Computed values

Within r2SCAN, T′-La2PdO4 (I4/mmm) is found to have a bulk modulus of 139 GPa.

rhombohedral CaPdF$_{6}$ (R-3) was studied in r2SCAN, where its bulk modulus equals 22 GPa.

Within r2SCAN, Ba2AgAl7 (P-4m2) is found to have a bulk modulus of 55 GPa.

Within r2SCAN+U, triclinic Ni$_{16}$GeSi$_{15}$O$_{48}$ (P1) is found to have a bulk modulus of 125 GPa.

rhombohedral Nb$_{4}$Ru (R-3m) was studied in r2SCAN, where its bulk modulus equals 208 GPa.

Within r2SCAN, tetragonal Sc$_{2}$NbNi$_{9}$ (P4/mmm) is found to have a bulk modulus of 181 GPa.

tetragonal Ca$_{2}$Cu$_{3}$AlGe$_{4}$ (P-4m2) was studied in r2SCAN, where its bulk modulus equals 85 GPa.

tetragonal NbMn$_{2}$Ni$_{9}$ (P4/mmm) was studied in r2SCAN, where its bulk modulus equals 197 GPa.

rhombohedral Cu$_{3}$MgFe$_{2}$O$_{8}$ (R-3m) was studied in r2SCAN+U+rVV10, where its bulk modulus equals 194 GPa.

Within r2SCAN, Ru2TaIn (P4/mmm) is found to have a bulk modulus of 222 GPa.

Within r2SCAN, Pd3Te (I-4) is found to have a bulk modulus of 135 GPa.

LiMgPtAl (F-43m) was studied in PBEsol, where its bulk modulus equals 102 GPa.

Within r2SCAN+rVV10, orthorhombic Cs$_{2}$AgVS$_{4}$ (Fddd) is found to have a bulk modulus of 20 GPa.

Within r2SCAN, hexagonal Ni$_{2}$Ta$_{9}$S$_{6}$ (P-62m) is found to have a bulk modulus of 141 GPa.

triclinic SrLa$_{2}$Co$_{3}$O$_{9}$ (P-1) was studied in r2SCAN, where its bulk modulus equals 176 GPa.

Within PBEsol, tetragonal YTi$_{2}$Ga$_{4}$ (I4/mmm) is found to have a bulk modulus of 106 GPa.

Within r2SCAN, orthorhombic magnesium chromate (Cmcm) is found to have a bulk modulus of 72 GPa.

Within r2SCAN, orthorhombic Ti$_{2}$CuSi$_{4}$ (Cmcm) is found to have a bulk modulus of 139 GPa.

1T-hafnium disulphide (P-3m1) was studied in r2SCAN+rVV10, where its bulk modulus equals 39 GPa. Experiment gives HfS2 (P-3m1) a bulk modulus of 31.9 GPa.

MgHg2 (I4/mmm) was studied in r2SCAN, where its bulk modulus equals 51 GPa.

monoclinic CrP$_{2}$O$_{7}$ (P2$_{1}$) was studied in r2SCAN+U, where its bulk modulus equals 70 GPa.

Within r2SCAN, BaSr7Mn4Ge8O4S24 (Cm) is found to have a bulk modulus of 45 GPa.

Within r2SCAN+rVV10, cubic ordered ZnTe$_{0.25}$S$_{0.75}$ (P-43m) is found to have a bulk modulus of 71 GPa.

triclinic Sr$_{7}$Cu$_{16}$CoO$_{24}$ (P1) was studied in r2SCAN+U, where its bulk modulus equals 97 GPa.

ZrGeSi (Cmcm) was studied in r2SCAN, where its bulk modulus equals 124 GPa.

rhombohedral Ca$_{3}$SnTe$_{4}$ (R-3m) was studied in r2SCAN, where its bulk modulus equals 41 GPa.

Within r2SCAN+rVV10, Hg3BeS4 (Pmn21) is found to have a bulk modulus of 69 GPa.

tetragonal BaMg$_{6}$Ge$_{2}$ (P4/mmm) was studied in r2SCAN, where its bulk modulus equals 44 GPa.

tetragonal PbLaO$_{2}$Cl (I4mm) was studied in r2SCAN+rVV10, where its bulk modulus equals 43 GPa.

Within r2SCAN, rhombohedral Y$_{2}$Fe$_{3}$Al (R-3m) is found to have a bulk modulus of 85 GPa.

Within r2SCAN+rVV10, monoclinic LiBa$_{3}$Sn$_{3}$ (C2/m) is found to have a bulk modulus of 30 GPa.

Mg3TiNi2 (Fd-3m) was studied in r2SCAN, where its bulk modulus equals 86 GPa.